First-principles data

At the optB86b-vdW level, a bilayer of GaSe-type Ga2SSe (S-Ga-Ga-Se from the bottom) on SnS2 midway between AbC AbbA and AbC BccB stacking (sites lettered from the bottom, anions in capitals, strained to a common lattice) (remark: not checked against measurements; sensitive to the choice of valence shells) shows an energy relative to AbC AbbA stacking of 18.36 meV per unit cell and an interlayer distance between facing atomic planes of 3.157 Å. At the transition-state theory on RPBE with r²SCAN+rVV10's prefactor level, a rhenium adatom on gold (111) (remark: the same calculation in r2SCAN+rVV10 missed its lab check on barriers) shows a rate constant k_hop(25 °C) per path, easiest direction of 3.5e+10 s⁻¹ and a rate constant k_hop(100 °C) per path, easiest direction of 7.9e+10 s⁻¹.